Simulation summary

1. a Ge vacancy near the interface of SiO2 on Si0.75Ge0.25(110) strained to Si, 4.6 Å into the Si0.75Ge0.25 from interface 2, at a site bonded to 4 Si: HSE (remark: one site in one model; shallow levels aren't counted; the defect moves or rebonds away from this site) stable charge with the Fermi level at the VBM of Si0.75Ge0.25 1 e, stable charge with the Fermi level at the CBM of Si0.75Ge0.25 -2 e
2. N on Si's site near the interface of pseudomorphic Si0.75Ge0.25 on Si(001), depth 3.1 Å in Si0.75Ge0.25 from interface 1, 4 Si nearest neighbours: r²SCAN (remark: one site in one model; shallow levels aren't counted) stable charge with the Fermi level at the VBM of Si0.75Ge0.25 0.00 e, stable charge with the Fermi level at the CBM of Si0.75Ge0.25 -1 e
3. V_Si near the interface of HfO2 over SiO2 on Si0.75Ge0.25(001) biaxially strained to Si, distance into Si0.75Ge0.25 from interface 1: 3.1 Å (upper (001) face of Si0.75Ge0.25, SiO2 overlayer): HSE (remark: one site in one model; shallow levels aren't counted; the defect moves or rebonds away from this site) stable charge with the Fermi level at the VBM of Si0.75Ge0.25 0.00 e, stable charge with the Fermi level at the CBM of Si0.75Ge0.25 -2 e